Simulation summary

- Ni2Ba3C6 (space group #166): r2SCAN+rVV10 mean atomic volume 20.1 Å³ per atom
- (2 1 0) In5CuRh4 surface (space group #83): RPBE hydrogen adsorption energy calculated with the RPBE functional -0.21 eV
- Au6Pd17Ti3Mg2 (space group #123): r²SCAN energy relative to competing phases 1 meV atom⁻¹, cohesive energy 4.33 eV per atom, DOS at the Fermi level 0.28 per eV per atom
- V6Ni4Ca5O24 (space group #98): HSE (remark: the magnetic order is undecided) net magnetic moment μ 0.00 μ_B/atom
- (0 0 1) AlAuPd2 surface (space group #123): r²SCAN surface energy per unit area 1.28 J m-2
- V2MoO8 (space group Cmm2), start: r²SCAN: G0W0@r2SCAN minimum over k of Ec(k) − Ev(k) in r2SCAN-based G0W0 2.63 eV, difference between the direct and fundamental band gaps (G0W0 from r2SCAN) 0.44 eV
- (0 1 1) Be4Ni5Si2 surface (space group #71), spin polarisation off: LDA surface energy per unit area 2.42 J m-2
- potassium tetraperoxotantalate(V) (K3Ta(O2)4) (space group #121): r2SCAN+rVV10 formation energy from the elements -1.62 eV per atom